Simulation summary

| formula | symmetry | system | theory | result |
|---|---|---|---|---|
| stannite-type SnHgCu2Se4 | - | shear strain of +2.25% between the [001] and [110] directions | GGA-PBE | mean distance to the nearest neighbour 2.499 Å; shortest distance from Hg to its first shell of neighbours 2.720 Å; longest distance from Hg to its first shell of neighbours 2.722 Å |
| trigonal Hf2S3Se | P3m1, No. 156 | in the Mo2S3Se lattice | PBE+D3(BJ) | mean distance to the nearest neighbour 2.492 Å; mean distance from the Hf site to its 6 nearest neighbours 2.512 Å |
| monoclinic Sn4S2TeSe | Pm, No. 6 | ε_biax = +2.4% in the (001) plane, all other strains zero | rVV10 | mean distance to the nearest neighbour 2.755 Å; shortest distance from S to its first shell of neighbours 2.673 Å; longest distance from S to its first shell of neighbours 2.748 Å |
| monoclinic cobalt copper telluride CoCuTe4 | P21/c, No. 14 | ε_biax = +3% in the (001) plane, all other strains zero | GGA-PBEsol | mean distance to the nearest neighbour 2.591 Å; shortest distance from Cu to its first shell of neighbours 2.654 Å; longest distance from Cu to its first shell of neighbours 2.875 Å |
| orthorhombic yttrium gallium nitride YGa2N3 | Cmcm, No. 63 | in the YSc2N3 lattice | GGA-PBE | mean distance to the nearest neighbour 2.081 Å; mean distance from the Ga site to its 6 nearest neighbours 2.311 Å |
| rhombohedral Al2PSb | R3m, No. 160 | shear strain of +3.6% between the [1-100] and [11-20] directions | GGA-PBE | mean distance to the nearest neighbour 2.460 Å; shortest distance from P to its first shell of neighbours 2.387 Å; longest distance from P to its first shell of neighbours 2.513 Å |
| trigonal intermetallic Zr10AlIn6Sn | P-31m, No. 162 | in the Zr10AlPb6Sn lattice | r²SCAN | mean distance to the nearest neighbour 2.925 Å; mean distance from the In site to its 13 nearest neighbours 3.285 Å |
| monoclinic intermetallic Na6ZnSn2 | C2/m, No. 12 | ε_biax = -2.4% in the (010) plane, all other strains zero | r²SCAN | mean distance to the nearest neighbour 2.922 Å; shortest distance from Zn to its first shell of neighbours 2.541 Å; longest distance from Zn to its first shell of neighbours 2.541 Å |